Simulation summary

crystal; space group; system; method; remark; result
Hg-Tl compound HgTl₆; R3̄, #148; (325̄1) surface plane; r²SCAN; perhaps lowered by a distortion; surface energy σ 0.33 J/m2
Zr-Tc-Pd compound Zr₃Tc₂Pd; P4/mmm, #123; -; r²SCAN; -; "r2SCAN square-wire resistivity ρ (w = 8 nm, T = 300 K, any SOC correction included) 21.6 μΩ cm; electron Drude lifetime τD at T = 300 K from r2SCAN, with spin–orbit correction if any 25.2 fs; phonon-limited resistivity at 77 K from the Ziman formula (r2SCAN, including any spin-orbit correction) 1.46 μΩ cm; plasma frequency (r2SCAN, with any SOC correction) 4.35 eV; temperature coefficient of resistivity (TCR) due to electron-phonon scattering at 300 K 0.366 % per K; ratio of worst-direction to best-direction resistivity in r2SCAN, after any SOC correction 1.38"
MgZr2O5; Cmcm; (023) surface; r²SCAN; -; surface energy σ 1.07 J/m2
yttrium silver nitride Y₃AgN; Imma, #74; (130) surface plane; r²SCAN; -; surface energy σ 1.30 J/m2
Li-Y-Ni compound LiY₆Ni₂; Immm, #71; -; r2SCAN, from the optical spectrum; -; free-carrier plasma energy 1.63 eV
titanium thallium nitride Ti₃TlN; Pm3̄m, #221; (100) surface plane; r²SCAN; -; surface energy σ 1.68 J/m2
Ti-Ta-Nb compound TiTa₂Nb₂; C2/m, #12; -; r²SCAN; -; "theoretical density 11.09 g/cc; signed distance to the hull of all other phases (positive above) 29 meV/atom; cohesive energy (E_coh) 6.67 eV/atom; DOS at EF 1.55 per eV per atom"
SrAu₂SiSe₄; I222, #23; -; r2SCAN+rVV10; -; "shear modulus G 11 GPa; modulus of elasticity in tension 29 GPa"
Ge3AsP2; C2/m; -; r2SCAN+rVV10, Reuss's bound at 300 K; -; Reuss bulk modulus at 300 K from dispersion-corrected r2SCAN 20.2 GPa
barium tin nitride Ba₃Sn₂N₂; P2₁/m, #11; -; r2SCAN with the coupling to phonons; -; r2SCAN Sommerfeld coefficient 3.56 mJ/(mol K²)
BaBS3; P1; -; r2SCAN+rVV10; -; "theoretical density 3.24 g/cc; signed distance to the hull of all other phases (positive above) 55 meV/atom; cohesive energy (E_coh) 4.84 eV/atom"
V4InAlC2; P-6m2; -; phonons alone in r2SCAN, at 300 K; -; r2SCAN electron mean free path at 300 K 5.4 nm